DFT results

Task: estimate the DFT-r2SCAN result for ZrMnRh2 (space group P4/mmm).
Answer: cell volume per atom 15.8 Å3/atom

Task: estimate the r2SCAN+rVV10 with HSE06 band edges result for a substitutional antimony impurity at the selenium site (Sb$_{Se}$) in Bi$_{4}$(P$_{2}$Se$_{6}$)$_{3}$ (space group P-1, #2) (Wyckoff position 2i (0.39, 0.83, 0.93)) (remark: further charges may be stable).
Answer: zero-phonon line energy E$_{ZPL}$ for capture of an electron by the defect with charge 0 1.31 eV, relaxation energy for electron capture in charge state 0 0.34 eV, average phonon energy ⟨ħω⟩ for electron trapping at a defect of charge 0 17 meV, Huang–Rhys factor (lower bound) for electron capture in the 0 charge state 19.9, classical CC-diagram barrier to nonradiative electron trapping by a defect of charge 0 0.69 eV and peak emission energy E$_{em}$ for electron capture at charge 0 (if radiative) 0.97 eV

Q: What does DFT-r2SCAN give for the random-alloy phase of LaSc$_{x}$Pd$_{1-x}$O$_{3}$ (x = 0.25) (space group Pnma, #62)?
A: The formation energy per atom is -2.56 eV per atom.

Q: What does DFT-r2SCAN give for a neutral Ba vacancy in BaCrS2 (space group P4/nmm) (Ba-rich)?
A: The formation energy E$_{f}$ is 4.23 eV.

Task: estimate the DFT-r2SCAN result for the neutral chromium vacancy (V$_{Cr}$) in ZnNiCr$_{4}$S$_{8}$ (space group F-43m, #216) (Cr-rich).
Answer: energy of formation with atoms fixed at their unrelaxed positions 5.41 eV and ΔM$_{tot}$ -6 μ_B

Q: What does r2SCAN+rVV10 give for the neutral hydrogen vacancy (V$_{H}$) in C$_{14}$H$_{20}$Br$_{3}$IN$_{2}$ (space group C2/c, #15) (Wyckoff position 8f (0.08, 0.14, 0.57), in the H-rich limit)?
A: The formation energy E$_{f}$ is 1.71 eV.

Q: What does DFT-r2SCAN give for a strontium–magnesium defect pair (Sr$_{Hf}$–Mg$_{Hf}$) in ordered Hf$_{0.5}$Zr$_{0.5}$O$_{2}$ (space group Pc, #7) (long-range-ordered alloy)?
A: The metastable transition level ε(-/0) measured from the VBM is 0.33 eV and the metastable transition level ε(4-/3-) measured from the VBM is 1.09 eV.

Task: estimate the r2SCAN+rVV10 with HSE06 band edges result for a silver antisite on the copper site (Ag$_{Cu}$) in AgCu$_{2}$TaSe$_{4}$ (space group P-42m, #111) (at the chemical potential limit most favorable to the defect).
Answer: defect formation energy ΔH$_{D}$,q (q = 0, E$_{F}$ = E$_{V}$) 0.19 eV

Q: What does r2SCAN with HSE06 band edges give for interstitial Ga in Ga3AlP4 (space group P-43m) (in the growth that favours it most) (remark: further charges may be stable)?
A: The defect formation energy with E$_{F}$ halfway between the VBM and CBM is 3.29 eV.

Q: What does r2SCAN+rVV10 give for the (0001) surface of RbYbS2 (space group R-3m) (ending in half a plane of Rb over S)?
A: The isotropic part of the surface stress tensor (positive for tension) is 0.1 N/m.

Q: What does DFT-r2SCAN give for Ge migration by the interstitial mechanism in GaP (space group F-43m) (zinc-blende, charge 0)?
A: The three-dimensional migration energy is 0.90 eV.

Q: What does r2SCAN with HSE06 band edges give for a native oxygen interstitial (O$_{i}$) in BWO (space group Pca2$_{1}$, #29)?
A: The transition level ε(+/2+) measured from the VBM is 0.78 eV, the transition level ε(+/2+) measured down from the CBM is 2.58 eV, the transition level ε(0/+) measured from the VBM is 1.17 eV, the transition level ε(0/+) measured down from the CBM is 2.19 eV, the transition level ε(2-/0) measured from the VBM is 1.68 eV and the transition level ε(2-/0) measured down from the CBM is 1.67 eV.

Q: What does r2SCAN+rVV10 give for AgTa$_{2}$F$_{12}$ (0 0 1) (space group P-1, #2) (terminated by F over F and TaF)?
A: The outward relaxation of surface F atoms relative to the slab center is 0.01 Å.

Q: What does DFT-r2SCAN give for Mn$_{3}$FeCo$_{4}$ (1 0 1) (space group P4/mmm, #123) (terminated by Mn over Co, Mn, Co and Mn)?
A: The E$_{vac}$ − E$_{F}$ is 3.93 eV.

Task: estimate the r2SCAN with HSE06 band edges result for interstitial ruthenium (Ru$_{i}$) in cubic dysprosium(III) oxide (at the chemical potential limit most favorable to the defect) (remark: further charges may be stable).
Answer: defect formation energy ΔH$_{D}$,q (q = +4, E$_{F}$ = E$_{V}$) -4.42 eV, defect formation energy ΔH$_{D}$,q (q = +3, E$_{F}$ = E$_{V}$) -3.77 eV, defect formation energy ΔH$_{D}$,q (q = +2, E$_{F}$ = E$_{V}$) -2.29 eV, defect formation energy ΔH$_{D}$,q (q = +1, E$_{F}$ = E$_{V}$) 1.27 eV, defect formation energy ΔH$_{D}$,q (q = 0, E$_{F}$ = E$_{V}$) 5.60 eV and defect formation energy ΔH$_{D}$,q (q = -1, E$_{F}$ = E$_{V}$) 10.17 eV

Q: What does DFT-HSE06 give for the random-alloy phase of As$_{2}$S$_{2.25}$Se$_{0.75}$ (space group P2$_{1}$/c, #14)?
A: The gap from the valence-band maximum to the Γ-point conduction-band edge is 2.53 eV and the conduction band edge near k = (0.23, 0.31, −0.28) relative to the VBM is 2.63 eV.

Task: estimate the DFT-HSE06 result for a zinc–magnesium defect pair (Zn$_{Ga}$–Mg$_{Ga}$) in zinc-blende gallium(III) arsenide.
Answer: binding energy of the complex (isolated defects minus complex) for E$_{F}$ at midgap -0.29 eV and binding energy of the complex (isolated defects minus complex) for E$_{F}$ at the CBM -0.29 eV

Q: What does r2SCAN+rVV10 give for K$_{5}$AuP$_{2}$ (0001) (space group P6$_{3}$/mmc, #194) (terminated by K over P)?
A: The surface energy per unit area is 0.29 J/m2.

Task: estimate the DFT-r2SCAN result for a self-localized electron in K$_{3}$(CO$_{3}$)F (space group R-3c, #167).
Answer: self-trapping energy 1.15 eV, level position below the CBM 3.78 eV, strain energy of the distorted lattice 2.63 eV and hopping activation energy E$_{a}$ 1.02 eV

Q: What does r2SCAN+rVV10 give for the neutral antimony vacancy (V$_{Sb}$) in SrSn$_{3}$Sb$_{4}$ (space group Pnma, #62) (Wyckoff 4c, x = 0.07, y = 0.25, z = 0.97, antimony-rich)?
A: The formation energy E$_{f}$ is 1.35 eV.

Q: What does r2SCAN+rVV10 with HSE06 band edges give for a substitutional fluorine impurity at the oxygen site (F$_{O}$) in o'-phosphorus(V) oxide (space group Pnma, #62) (4c site (0.14, 0.25, 0.66))?
A: The zero-phonon line energy E$_{ZPL}$ for capture of a hole by the defect with charge -1 is 4.36 eV, the relaxation energy for hole capture in charge state -1 is 1.97 eV, the avg. phonon energy (h⁺ capture at q = -1) is 77 meV, the lower-bound Huang-Rhys factor for capture of a hole by the defect with charge -1 is 25.6, the ΔE$_{b}$ (classical, nonradiative hole capture, q = -1) is 0.72 eV and the emission peak energy for radiative hole capture in charge state -1 is 2.39 eV.

Q: What does r2SCAN+rVV10 give for the (01-12) face of cesium nonachlorodithallate(III) (space group R-3c, #167) (terminated by half a plane of CsCl over 2 Cl, from the bulk band edges)?
A: The IP is 7.31 eV.

Q: What does r2SCAN with HSE06 band edges give for a dysprosium antisite on the strontium site (Dy$_{Sr}$) in Sr$_{2}$DyNbO$_{6}$ (space group P2$_{1}$/c, #14) (remark: further charges may be stable; 4f levels left out)?
A: The transition level ε(0/+) measured from the VBM is 4.25 eV and the transition level ε(0/+) measured down from the CBM is 0.62 eV.

Q: What does r2SCAN with HSE06 band edges give for F on S's site in HgZnS2 (space group Cm) (site 2a at 0.67 0 0.52, in the growth that favours it most)?
A: The defect formation energy ΔH$_{D}$,q (q = +1, E$_{F}$ = E$_{V}$) is -0.20 eV, the defect formation energy ΔH$_{D}$,q (q = -1, E$_{F}$ = E$_{V}$) is 2.39 eV and the defect formation energy ΔH$_{D}$,q (q = -2, E$_{F}$ = E$_{V}$) is 4.89 eV.

Q: What does r2SCAN with HSE06 band edges give for a substitutional promethium impurity at the calcium site (Pm$_{Ca}$) in CaBi$_{6}$V$_{4}$O$_{20}$ (space group P-1, #2) (remark: further charges may be stable)?
A: The emission linewidth at 300 K for hole capture by the 0 charge state is 0.68 eV.

Task: estimate the r2SCAN+rVV10 result for SnS (space group Cmcm).
Answer: E$_{exfol}$ 30.6 meV Å⁻², exfoliation energy per atom 126 meV per atom and single-layer ionisation potential 4.76 eV

Q: What does r2SCAN with HSE06 band edges give for a substitutional magnesium impurity at the lanthanum site (Mg$_{La}$) in LaY$_{3}$O$_{6}$ (space group C2, #5) (site at 0 0 0, multiplicity 2, Wyckoff letter a)?
A: The zero-phonon line energy E$_{ZPL}$ for capture of an electron by the defect with charge 0 is 4.05 eV, the relaxation energy for electron capture in charge state 0 is 1.05 eV, the average phonon energy ⟨ħω⟩ for electron trapping at a defect of charge 0 is 49 meV, the Huang–Rhys factor (lower bound) for electron capture in the 0 charge state is 21.3, the classical CC-diagram barrier to nonradiative electron trapping by a defect of charge 0 is 2.14 eV and the peak emission energy E$_{em}$ for electron capture at charge 0 (if radiative) is 3.00 eV.

Q: What does r2SCAN with HSE06 band edges give for the titanium vacancy (V$_{Ti}$) in Bi$_{12}$TiO$_{20}$ (space group I23, #197) (remark: further charges may be stable)?
A: The transition level ε(4-/+) measured from the VBM is 1.28 eV and the transition level ε(4-/+) measured down from the CBM is 2.25 eV.

Task: estimate the r2SCAN with HSE06 band edges result for Ho on La's site in LaInS3 (space group Pnma) (in the growth that favours it most).
Answer: defect formation energy ΔH$_{D}$,q (q = +2, E$_{F}$ = E$_{V}$) -0.49 eV, defect formation energy ΔH$_{D}$,q (q = +1, E$_{F}$ = E$_{V}$) 0.49 eV and defect formation energy ΔH$_{D}$,q (q = 0, E$_{F}$ = E$_{V}$) 0.78 eV

Task: estimate the DFT-HSE06 result for Sb on Sn's site in Zn2SnSiAs4 (space group I-4).
Answer: transition level ε(0/+) measured from the VBM 1.23 eV and transition level ε(0/+) measured down from the CBM 0.13 eV

Q: What does DFT-HSE06 give for Zn on Pt's site in Sr3ZnPtO6 (space group R-3c) (remark: further charges may be stable)?
A: The transition level ε(2-/-) measured from the VBM is 0.87 eV and the transition level ε(2-/-) measured down from the CBM is 3.53 eV.

Task: estimate the r2SCAN+U result for the (11-20) surface of rhombohedral LaFeO3 (space group R-3c) (ending in 2 O over O).
Answer: offset of occupied surface levels above the VB edge 0.16 eV and isotropic part of the surface stress tensor (positive for tension) 1.7 N/m